Computed values

O4TaTi (P2/c, no. 13), (0 0 1)-oriented surface, 5.0 Å thick film; PBEsol+U (remark: doubtful: it includes the strain energy of another functional's geometry); surface formation energy 1.3 J/m^2
Au3Ge2 (P-1, no. 2); DFT-PBEsol; average volume per atom 18 Å³ per atom